Simulation summary

The Fe_N defect in VN (vanadium nitride) [P-6m2] was studied in DFT (r2SCAN), where its Bader charge of Fe equals -0.44 e, its magnetic moment of Fe equals 0 μB, its relaxation volume equals 9.6 Å³, its shortest Fe-V distance equals 2.04 Å and its shortest Fe-N distance equals 2.14 Å. The Fe_Si defect in ZrSi2 (zirconium disilicide) [Cmcm] (most stable of the symmetry-inequivalent sites) was studied in DFT (r2SCAN), where its Bader charge of Fe equals -0.13 e, its magnetic moment of Fe equals 2.76 μB, its relaxation volume equals 0.6 Å³, its shortest Fe-Si distance equals 2.51 Å and its shortest Fe-Zr distance equals 2.71 Å. Fe diffusion via vacancies in NiSi2 (nickel disilicide) [Fm-3m] (on the Ni sublattice, in a pair with one Ni vacancy) was studied in DFT (r2SCAN), where its Bader charge of Fe (at the transition state) equals -0.18 e, its magnetic moment of Fe (at the transition state) equals 1.76 μB, its relaxation volume (at the transition state) equals 4.9 Å³, its shortest Fe-Si distance (at the transition state) equals 2.17 Å and its shortest Fe-Ni distance (at the transition state) equals 2.53 Å. Within DFT (r2SCAN), the Fe_Mo defect in MoP (molybdenum phosphide) [P-6m2] is found to have a Bader charge of Fe of 0.62 e, a magnetic moment of Fe of 2.29 μB, a relaxation volume of -2.5 Å³ and a shortest Fe-P distance of 2.41 Å. Fe on C's site in Ti2AlC [P63/mmc] was studied in DFT (r2SCAN), where its Bader charge of Fe equals -1.10 e, its magnetic moment of Fe equals 0 μB, its relaxation volume equals 6.7 Å³, its shortest Fe-Ti distance equals 2.05 Å and its shortest Fe-C distance equals 2.20 Å. Within DFT (r2SCAN), the Fe_i defect in Mo2C (dimolybdenum carbide) [Pbcn] is found to have a Bader charge of Fe of -0.13 e, a magnetic moment of Fe of 1.88 μB, a relaxation volume of 12.0 Å³, a shortest Fe-C distance of 2.21 Å and a shortest Fe-Mo distance of 2.33 Å. one Fe atom on free-standing monolayer 1H-WSe2 with O in place of one Se of the upper face (where it lands from below) was studied in r²SCAN+rVV10, where its Bader charge of Fe equals 0.52 e, its Hirshfeld moment of Fe equals 2.36 μB, its net spin moment equals 2 μB, its shortest Fe-Se distance equals 2.25 Å and its shortest Fe-W distance equals 2.59 Å. Within DFT (r2SCAN), an added Fe atom in HfN [Fm-3m] (having taken the site of one N, which it pushed off) is found to have a Bader charge of Fe of -1.45 e, a magnetic moment of Fe of 0 μB, a relaxation volume of 21.3 Å³, a shortest Fe-N distance of 1.79 Å and a shortest Fe-Hf distance of 2.28 Å. Within DFT (r2SCAN), Fe replacing Au at the peak of the γ-surface path for a 1/6[11-2] displacement on (111) in Au (gold) [Fm-3m] is found to have a Bader charge of Fe (on the site nearest the fault plane) of 0.88 e, a distance from Fe to its nearest atom (on the site nearest the fault plane) of 2.792 Å, a Bader charge of Fe (far from the fault) of 0.88 e, a distance from Fe to its nearest atom (far from the fault) of 2.851 Å and a relaxation volume (far from the fault) of -3.5 Å³.